| Crystal | Space group | System | Functional | Remark | Isotropic hyperfine parameter a for ²⁷Al [MHz] | Axial part b of the aluminum-27 hyperfine interaction (A∥ = A_iso + 2b) [MHz] |
|---|---|---|---|---|---|---|
| alpha-Al2O3 | R-3c | Ge–Si complex (Ge_Al–Si_Al), charge -1, spin 1/2, about C3 symmetry, nucleus: Al with 6 O at 1.81 to 1.99 Å, 4.09 Å from the atom with the most spin, mean of 3 alike | HSE06 | this charge is never the stable one; the isotropic part lacks core polarization | 1.94 | 0.31 |
| AlN | - | Hf–Zr complex (Hf_Al–Zr_Al), charge +1, spin 1/2, about C1 symmetry, nucleus: Al with 4 N at 1.86 to 1.90 Å, 3.15 Å from the atom with the most spin | r2SCAN on HSE06 geometries | the isotropic part lacks core polarization | 12.9 | 0.78 |